1. VTiO4 (Cmmm), (010) facet, 9.7 Å thin film: r²SCAN (remark: doubtful: it includes the strain energy of another functional's geometry) surface energy 0.52 J/m²
2. CuPt-ordered AlGaAs2, (11-20) facet, 4.1 Å thin film: GGA-PBE surface energy 0.51 J/m²
3. TiGeO4 (Cmmm), (010) facet, 9.6 Å thin film: GGA-PBE surface energy 0.98 J/m²
4. PbCl2-type SrF2, (010) facet, 3.8 Å thin film: PET-MAD-S 1.6+D3(BJ) (machine-learned potential) surface energy 0.65 J/m²; vs experiment: SrF2 (fluorite, Fm-3m): surface energy 0.356 J/m² (controlled cleavage)
5. CoRuSi2 (P4/mmm), (110) facet, 8.2 Å thin film: GGA-PBE surface energy 1.12 J/m²
6. NiCu3 (Pm-3m), (111) facet, 6.1 Å thin film: GGA-PBEsol surface energy 1.80 J/m²
7. NbTa2CN2 (Amm2), (010) facet, 13.8 Å thin film: GGA-PBE surface energy 3.13 J/m²
8. Si2N2O (Cmc21), (010) surface, 11.1 Å film: PBEsol+D3 surface energy 2.50 J/m²
9. CdBeSSe (R3m), (11-20) facet, 7.7 Å thin film: PBE+D3(BJ) (remark: doubtful: it includes the strain energy of another functional's geometry) surface energy 0.63 J/m²
10. ε-FeSi (P213), (001) surface, 6.6 Å film: PET-MAD-S 1.6 (machine-learned potential) surface energy 2.69 J/m²
11. rhombohedral BiAlO3 (R3c), (11-20) surface, 8.1 Å film: SevenNet-l3i5 (machine-learned potential) surface energy 0.98 J/m²
12. bcc Fe (Im-3m), (001) surface, 8.5 Å film: EAM (force field) surface energy 1.69 J/m²; vs experiment: Fe (δ, Im-3m): mean surface energy 1.91 J/m² (at melting point, in argon, zero creep)